Relaxed structures from a DFT study of these cases:
- a layer of atomic N on the Mo/Si-terminated tetragonal MoSi2(110) surface; 9.3 N atoms/nm²
- subsurface interstitial N under the Mo/Si-terminated tetragonal MoSi2(110) surface
- inward diffusion of N at the Mo/Si-terminated tetragonal MoSi2(110) surface
- outward diffusion of N at the Mo/Si-terminated tetragonal MoSi2(110) surface
- the transition state for diffusion of N into the Mo/Si-terminated tetragonal MoSi2(110) surface

They can include metastable forms, forms that only their symmetry keeps from distorting, and reference structures, such as a clean host or a free molecule. Many lattices were held, and may come from another functional. Learned potentials proposed many of the starting structures, and made any amorphous part.

A slab (18 Mo, 5 N and 36 Si atoms), relaxed in rev-vdW-DF2 with the first 18 atoms held:
59
Lattice="7.8727 0 0 -3.9298 6.8142 0 0 0 24.9" pbc="T T F"
Si -0.647 1.121 5.5
Mo 1.969 1.136 5.5
Si 4.585 1.15 5.5
Mo -1.965 3.407 5.5
Si 0.651 3.421 5.5
Si 3.292 3.393 5.5
Si -3.283 5.693 5.5
Si -0.642 5.664 5.5
Mo 1.974 5.678 5.5
Mo 0 0 7.773
Si 2.616 0.014 7.773
Si -1.318 2.286 7.773
Si 1.322 2.257 7.773
Mo 3.938 2.271 7.773
Si -2.612 4.529 7.773
Mo 0.004 4.543 7.773
Si 2.62 4.557 7.773
Si 1.327 6.8 7.773
Si -0.653 1.131 10.03
Mo 1.973 1.131 10.047
Si 3.291 3.393 10.037
Mo 5.904 3.404 10.03
Si -3.279 5.69 10.047
Mo 1.978 5.682 10.033
Si 4.588 1.144 10.058
Si 0.653 3.421 10.066
Si -0.642 5.672 10.051
Si 1.315 2.256 12.321
Mo 3.962 2.279 12.318
Si -2.534 4.516 12.273
Mo 0.027 4.52 12.275
Si 2.599 4.531 12.301
Si 1.297 6.782 12.336
Mo 3.911 6.808 12.283
Si -1.299 2.285 12.356
Si -1.286 6.813 12.382
Si 4.38 5.484 14.273
Mo 1.911 1.143 14.52
Si 4.684 1.217 14.545
Si -0.635 1.14 14.621
Si 3.257 3.295 14.622
Si 0.657 3.48 14.621
Mo 1.959 5.688 14.638
Mo -1.901 3.439 14.655
N -2.182 5.844 15.336
Si -0.454 6.278 15.633
Mo -3.777 6.579 16.636
Mo 3.948 2.119 16.788
Si 2.677 4.37 16.755
Si 6.457 2.014 16.898
Mo 0.258 4.384 17.108
Si 1.313 1.861 17.383
Si 1.741 6.64 17.392
Si 4.975 4.205 17.499
N -0.186 2.713 17.97
N -2.367 5.696 18.123
Si -0.954 6.663 18.177
N 2.645 1.492 18.45
N 0.584 5.925 18.49

A slab (18 Mo, 5 N and 36 Si atoms), relaxed in rev-vdW-DF2 with the first 18 atoms held:
59
Lattice="7.8727 0 0 -3.9298 6.8142 0 0 0 24.9" pbc="T T F"
Si -0.647 1.121 5.5
Mo 1.969 1.136 5.5
Si 4.585 1.15 5.5
Mo -1.965 3.407 5.5
Si 0.651 3.421 5.5
Si 3.292 3.393 5.5
Si -3.283 5.693 5.5
Si -0.642 5.664 5.5
Mo 1.974 5.678 5.5
Mo 0 0 7.773
Si 2.616 0.014 7.773
Si -1.318 2.286 7.773
Si 1.322 2.257 7.773
Mo 3.938 2.271 7.773
Si -2.612 4.529 7.773
Mo 0.004 4.543 7.773
Si 2.62 4.557 7.773
Si 1.327 6.8 7.773
Si -0.651 1.127 10.031
Mo 1.966 1.135 10.042
Si 3.289 3.389 10.046
Mo 5.909 3.404 10.034
Si -3.279 5.69 10.038
Si -0.641 5.674 10.048
Mo 1.976 5.682 10.043
Si 4.583 1.147 10.055
Si 0.655 3.423 10.057
Si -1.307 2.279 12.316
Si 1.318 2.255 12.328
Mo 3.94 2.271 12.323
Si -2.576 4.518 12.279
Si 2.612 4.548 12.304
Mo 0.013 4.551 12.315
Si 1.316 6.811 12.335
Mo 3.944 6.806 12.303
Si 2.628 0.007 12.357
Si 4.448 5.523 14.398
Si -0.661 1.15 14.547
Mo -1.925 3.357 14.537
Mo 1.969 1.219 14.574
Si 0.712 3.426 14.572
Si 3.323 3.379 14.63
Mo 1.972 5.702 14.61
Si 4.551 1.111 14.677
Si -0.695 5.628 14.761
N -2.301 6.176 15.603
Si 6.434 2.216 16.748
Mo 0.063 0.07 16.762
Mo 4.074 2.463 16.818
Mo 0.073 4.37 16.846
Si 2.775 4.624 16.824
Si 1.595 2.281 17.023
Si 1.476 6.809 16.966
Si -2.473 4.43 17.56
N -0.002 2.294 17.699
N 0.274 6.049 18.013
N 2.735 1.659 18.22
Si -1.207 6.811 18.33
N -2.662 5.96 18.391
